Computed values

## reaction Zr(cyclo[C(CH2)CHCHCHCH])* → Zr* + cyclo[C(CH2)CHCHCHCH]* on Al-terminated D023-ZrAl3(110)
rev-vdW-DF2 results
remark: a much lower path may exist
Zr-C distance in the transition state (breaking bond): 3.39 Å
magnitude of the transition state's imaginary frequency (rigid slab): 102 cm-1
net Bader charge on the adsorbate in the transition state: -0.70 e
zero-point correction to the forward barrier: -0.08 eV